DFT results

Q: What does r2SCAN+rVV10 give for the reaction CH3* + H* → CH4(g) (recombinative desorption) at the two atoms of one dimer (Ga-CH3 and P-H) on GaP (001) (2x4 mixed-dimer reconstruction, otherwise clean) (surface cell area 2.36 nm²) (remark: the surface rearranged as it relaxed)?
A: The zero-point energy correction to the activation energy is -0.09 eV and the zero-point correction to ΔE_rxn, to the separated products is 0.02 eV.

Q: What does HISS + transition-state theory with a kT/h prefactor give for an O vacancy near the interface of monoclinic HfO2(001) on amorphous SiO2 (6.0 Å into the amorphous SiO2 from interface 1, total charge +1, reaction: Si-H-Si → Si-Si + H on a nearby anion) (remark: one path at one site in one model; not checked against measurements)?
A: The log10 of the ZPE-corrected forward rate constant in s⁻¹ at 125 °C is -14.5, the log10 of the ZPE-corrected forward rate constant in s⁻¹ at 400 °C is -3.0, the log10 of the reverse-reaction rate per second with zero-point vibrational energy correction, 125 °C is -4.8 and the log10 of the reverse-reaction rate per second with zero-point vibrational energy correction, 400 °C is 2.7.

Q: What does harmonic transition-state theory on r2SCAN+rVV10//rev-vdW-DF2 give for the reaction Ni(acac)2* → Ni(acac)* + acac* on Ni/Si-terminated NiSi(111) (acac: acetylacetonate) (remark: the same calculation in rev-vdW-DF2 missed its lab check on barriers; DFT didn't follow the whole path)?
A: The log10 of the reverse reaction rate per site in s⁻¹ at unit coverages and 300 °C is -10.6 and the log10 γ at 300 °C, γ = reaction probability per gas-surface collision is 0.0.

Task: estimate the r2SCAN with a full core hole result for an O atom (neighbours Ga at 1.95 Å (which has 4 O), In at 2.15 Å (5 O), In at 2.20 Å (5 O), In at 2.31 Å (5 O)) in amorphous form of InGaZnO4 (melt-quench model no. 1, without defects, 1 eV smearing, energy calibration from the experimental ZnO peak position) (remark: not checked against measurements; a learned potential made the glass).
Answer: O K-edge XANES peak height (absolute cross section, peak 1 of 3) 1.20 Mb, O K-edge XAS peak cross-section (peak 2 of 3) 0.59 Mb and maximum cross-section of the 3rd of 3 peaks in the O K-edge absorption spectrum 0.38 Mb

Task: estimate the scalar-relativistic ωB97M-V result for a single gas-phase pair of neutral B and As atoms (lowest electronic state found, relative to the separated-atom limit) (remark: not checked against measurements).
Answer: V(r = 0.35 Å) 972.6 eV, V(r = 0.4 Å) 699.8 eV, V(r = 0.45 Å) 502.7 eV, V(r = 0.5 Å) 364.7 eV, V(r = 0.6 Å) 201.7 eV and V(r = 0.7 Å) 119.1 eV

Task: estimate the rev-vdW-DF2//r2SCAN+rVV10 result for the reaction 1/2 I2(g) → I(surface) on silver (111) surface, bare before adsorption, with 1.2 × 10¹⁴ I atoms/cm² adsorbed (surface unit cell of 0.86 nm²) (remark: r2SCAN+rVV10 missed its lab check).
Answer: cumulative average reaction energy up to this coverage, starting from zero -1.49 eV

Task: estimate the rev-vdW-DF2 result for the reaction Rh(CH3C(O)CHC(CH2)O)(acac)2* → Rh(acac)2* + CH3C(O)CHC(CH2)O* on Rh(111) precovered with 15.9 Si per nm² (1.57 nm² cell, acac: acetylacetonate) (remark: this method missed its lab check on clean surfaces' barriers; the saddle has no imaginary mode on a rigid slab; the saddle is mainly another motion than the bond's breaking).
Answer: intrinsic activation energy of the surface step, from the adsorbed reactant 0.07 eV and activation energy of the reverse reaction from the separately adsorbed products 2.11 eV

Task: estimate the r2SCAN+rVV10 result for AlMe2Cl adsorbed on amorphous SiO2 with 4.1 F per nm² (coverage 0.69 per nm², intact) (remark: one small patch, and a learned potential made the glass; the surface is metastable, as it has a lower form; at best metastable, as a reacted form is lower in r2SCAN+rVV10).
Answer: min. d(Al–F), adsorbate Al to surface F 2.13 Å and largest change in Al-Cl bond length on adsorption 0.033 Å

Q: What does DFT (r2SCAN) give for polar orthorhombic (Pca21) HfO2 (biaxially strained (-3%) (011) film, monodomain state, direction 1 the long axis and direction 3 the polar axis, with P measured from fluorite) (remark: not checked against measurements)?
A: The piezoelectric coefficient e33 is -1.34 C m⁻², the piezoelectric coefficient e31 is -0.86 C m⁻², the piezoelectric coefficient e32 is -1.19 C m⁻², the piezoelectric coefficient e15 is 0.05 C m⁻² and the piezoelectric coefficient e24 is 0.93 C m⁻².

Task: estimate the a collision-limit estimate on ωB97M-V//PBE0-D3(BJ) result for the gas-phase reaction AsEtCl2 → AsCl2 + Et (remark: not checked against measurements).
Answer: upper-bound log10 k(p→∞) at 200 °C, with k in s⁻¹ -8.0, upper-bound log10 k(p→∞) at 300 °C, with k in s⁻¹ -3.2 and upper-bound log10 k(p→∞) at 400 °C, with k in s⁻¹ 0.2

Q: What does transition-state theory on r2SCAN+rVV10 give for one Ar atom in amorphous SiN:H network in which H makes up 20% of the atoms (Si44N62H26 cell) (remark: not checked against measurements; the glass is a bond-switching model; uncertain by an order of magnitude or more; a real film may be far more permeable)?
A: The log10 of the permeability coefficient in mol/(m·s·Pa) at infinite dilution and 25 °C, median over 5 simulation cells is -68.6, the log10 of the permeability coefficient in mol/(m·s·Pa) at infinite dilution and 200 °C, median over 5 simulation cells is -48.6 and the log10 of the permeability coefficient in mol/(m·s·Pa) at infinite dilution and 400 °C, median over 5 simulation cells is -38.4.

Task: estimate the r2SCAN+rVV10 result for perovskite SrTiO3 with 1 Ti replaced by Al and 1 O by F in a supercell of 4 formula units (minimum-energy configuration among those sampled, fully optimized, P4 symmetry, a ≤ b ≤ c in pseudocubic notation) (remark: not checked against measurements; omits the quantum motion that keeps real SrTiO3 non-polar; includes local shifts around the defects).
Answer: mean Ti polar displacement along the a axis 0.000 Å, average Ti polar off-centering along b 0.000 Å and average polar shift of Ti in the c direction 0.100 Å

Q: What does optB88-vdW//rev-vdW-DF2 give for NH2* → NH* + H* on Ir(111) (remark: the same calculation in rev-vdW-DF2 missed its lab check)?
A: The intrinsic activation energy of the surface step, from the adsorbed reactant is 1.10 eV.

Q: What does rev-vdW-DF2//r2SCAN+rVV10 give for the reaction Si2H6(g) → SiH3* + SiH3* (dissociative adsorption; the two halves go to facing atoms of two dimer rows) at whichever two nearby dimer atoms give the lowest path (bare Si and bare Si) on clean silicon (001) 2×1 surface under an equibiaxial in-plane strain of −1.5% (surface cell area 2.29 nm²) (remark: not checked against measurements)?
A: The E_ads of the unreacted molecule (negative = bound) is -0.60 eV and the product energy referenced to the separated reactants, at the energetically preferred site found is -2.34 eV.

Task: estimate the DFT (LDA) result for Pca2_1 Hf0.5Zr0.5O2:(Gd,Sc) with 6.25% Gd and 6.25% Sc on the cation sublattice and 3.12% charge-compensating V_O on the O sublattice (cell and ions relaxed to zero stress, single Hf14Zr14Gd2Sc2O62 SQS cell, single-domain state, 1 along the long axis, 3 along P measured from the fluorite phase) (remark: not checked against measurements; the polar phase is strongly distorted; functionals disagree widely).
Answer: d33 1.5 pm/V and d33,f piezo coefficient of a clamped thin film (c-axis direction) 2.29 pm/V

Task: estimate the DFT (r2SCAN) result for a Ga atom (neighbours O at 1.85, 1.86 and 1.92 Å; nearest metal In at 3.16 Å; 1.8 Å from the defect) with the most spin in its sphere at an O vacancy (charge +1; the missing O was bonded to 2 In and 1 Ga; nearest metals Ga at 1.8 Å, In at 2.5 Å, In at 2.6 Å, Ga at 2.9 Å and In at 3.6 Å) in amorphous indium-gallium oxide (3:1 In:Ga) (remark: a learned potential made the glass; it may ionize in a larger cell; this form is never the stable one in HSE06).
Answer: s-like net spin within the atom's PAW radius 0.114 electrons, np↑ − np↓ within the atomic PAW sphere 0.109 electrons and d component of the site-projected spin magnetisation (PAW sphere) 0.001 electrons

Q: What does PBEsol on r2SCAN+rVV10 geometries give for a T-phase (P42/nmc) Hf0.5Zr0.5O2 (101) film with 5 layers of metal ions and vacuum on both sides (indices for lattice parameters 3.6, 3.6 and 5.2 Å, cation planes alternately Hf and Zr, ε_biaxial = +3%, pristine surfaces) (remark: not checked against measurements; it may have no barrier to the lower form; only metastable)?
A: The γ_surf (mean of both faces, relative to the equally strained crystal) is 1.31 J/m2, the excess energy over the strain-free bulk monoclinic polymorph (P21/c) is 539.7 meV per cation and the vacuum level offset ΔE_vac (positive polar face minus negative polar face) is -0.10 eV.

Q: What does a collision-limit estimate on CCSD(T)//PBE0-D3(BJ) give for the gas-phase reaction Zn(acac)2(NHMe2) → Zn(acac)2 + HNMe2 (acac: acetylacetonato) (remark: not checked against measurements)?
A: The upper-bound log10 k(p→∞) at 200 °C, with k in s⁻¹ is 10.9, the upper-bound log10 k(p→∞) at 300 °C, with k in s⁻¹ is 12.1 and the upper-bound log10 k(p→∞) at 400 °C, with k in s⁻¹ is 12.9.

Task: estimate the r2SCAN+rVV10 result for an O atom (in C3NiO3; bonded to C; O-C 1.14 Å) of the adsorbed product of the step Ni(CO)4 → Ni(CO)3* + CO* on pristine Ru(0001) (adsorbate coverage of 0.99 per nm²) (remark: the product may have lower forms).
Answer: height above the topmost non-hydrogen atom of the adsorbate-free surface 3.8 Å

Q: What does r2SCAN-D4//PBE0-D3(BJ) give for the gas-phase reaction Si(NMe2)3(OH) → Si(NMe2)3 + OH (remark: not checked against measurements)?
A: The BDE_298 is 531.1 kJ mol⁻¹.

Q: What does LAK ΔSCF on r2SCAN geometries give for amorphous In-Ga-Zn-O (In:Ga:Zn = 3:1:2) (undefected) (remark: such values missed their lab check; a learned potential made the glass)?
A: The change in the mean binding-energy difference O 1s less Ga 2p (relative to crystalline β-Ga2O3, mean over 7 quenched samples) is -0.38 eV, the change in the mean binding-energy difference O 1s less Ga 2p (relative to crystalline β-Ga2O3, lowest of 7 quenched samples) is -0.47 eV, the change in the mean binding-energy difference O 1s less Ga 2p (relative to crystalline β-Ga2O3, highest of 7 quenched samples) is -0.30 eV, the run-to-run scatter (1σ, 7 melt-quench runs) of the change in average ΔEB(O 1s − Ga 2p) is 0.07 eV, the change in the mean binding-energy difference O 1s less In 3d (relative to crystalline In2O3, mean over 7 quenched samples) is 0.02 eV and the change in the mean binding-energy difference O 1s less In 3d (relative to crystalline In2O3, lowest of 7 quenched samples) is -0.05 eV.

Task: estimate the harmonic transition-state theory on RPBE//rev-vdW-DF2 result for the reaction CH3C(CH2)CH2* → tmm* + H* on Mo/N-terminated β-Mo2N(001) (tmm: trimethylenemethane) (remark: the program warned about an electronic state).
Answer: log10 of the reverse reaction rate per site in s⁻¹ at unit coverages and 300 °C 5.5

Task: estimate the DFT (r2SCAN) result for the H–Hf complex (H_i–Hf_Ga) in monoclinic gallium oxide (charge 0, at a 6-fold site of Ga, Cs symmetry, local vibrational mode: the 3rd highest of 3).
Answer: mode kinetic energy fraction on the defect H 0.95

Task: estimate the PBEsol + Boltzmann transport with a constant mean free path result for Li2MgTl in Fm-3m (r2SCAN structure) (remark: the same calculation in r2SCAN missed its lab check).
Answer: apparent Hall density at T = 295 K based on the magnitude of the average RH 8.83 ×10²² cm⁻³ and μH/λ at 295 K (mean free path λ in nm) 0.626 cm² V⁻¹ s⁻¹

Q: What does rev-vdW-DF2 give for adsorbed BHOH on Mo(111)?
A: The minimum bond length from adsorbed-species boron to surface molybdenum is 2.27 Å, the minimum bond length from adsorbed-species hydrogen to surface molybdenum is 1.88 Å, the minimum bond length from adsorbed-species oxygen to surface molybdenum is 2.30 Å, the B–H bond length in the adsorbate is 1.32 Å, the B–O bond length in the adsorbate is 1.48 Å and the O–H bond length in the adsorbate is 0.98 Å.

Task: estimate the DFT-PBEsol result for tetragonal SrCu2As2 in I4/mmm, tetragonal (DFT-r2SCAN optimised crystal structure).
Answer: ballistic-limit conductance per cross-sectional area, current crossing the (001) plane 0.426 ×10¹⁵ S/m², ballistic-limit conductance per cross-sectional area, current crossing the (100) plane 0.464 ×10¹⁵ S/m², ballistic-limit conductance per cross-sectional area, current crossing the (110) plane 0.466 ×10¹⁵ S/m², ballistic-limit conductance per cross-sectional area, current crossing the (101) plane 0.457 ×10¹⁵ S/m² and ballistic-limit conductance per cross-sectional area, current crossing the (111) plane 0.467 ×10¹⁵ S/m²

Q: What does r2SCAN+rVV10 give for one Pb atom on free-standing pristine monolayer 1T-HfSe2 (remark: this method missed its lab check; may not be converged)?
A: The maximum binding energy over all sites, relative to the free atom (positive = bound) is 1.85 eV, the energy at the penetration transition state, referenced to the free atom is 2.24 eV, the most favorable site energy measured from bulk lead is 1.25 eV and the transition-state energy for passing through the sheet, relative to bulk Pb is 5.34 eV.

Q: What does ωB97M-V//ωB97X-D3(BJ) give for gaseous Ru(CO)2(N2) (name: dicarbonyl(dinitrogen)ruthenium)?
A: The multiplicity of the most stable spin state is 1.

Q: What does DFT (r2SCAN) give for the vacancy–N complex (V_O–N_O) in rutile germanium dioxide (charge +1, atom: N with 3 Ge at 1.79 to 1.93 Å, part of the defect)?
A: The ground-state q_Bader(N) is -1.55 e.

Task: estimate the ωB97M-V//r2SCAN+rVV10 result for the etch reaction SnF4(s) + HI(g) → SnF3I(g) + HF(g) of bulk SnF4 in I4/mmm (remark: only r2SCAN+rVV10 has a lab check's verdict).
Answer: net reaction energy per atom removed 1.20 eV

Task: estimate the DFT (LDA) result for rutile TiO2 with 3 Sc for Ti and 1 interstitial Sc in 16 formula units (lowest arrangement found, stress-free, space group P1, the ideal rutile cell's axes a ≤ b, single domain at 0 K and fixed strain) (remark: the same calculation in r2SCAN+rVV10 missed its lab check; the rutile cell can't hold a distortion that may lower it; undoped rutile TiO2 comes out much too soft).
Answer: mean static dielectric constant ε0 50.8, total (electronic + ionic) dielectric constant along a 46.8, static permittivity εb 46.8 and c-axis static dielectric constant 58.8

Q: What does DFT (r2SCAN) give for P on O's site in Si2ON2 in Cmc21?
A: The P local moment for q = 0 (PAW sphere) is 0.36 μ_B.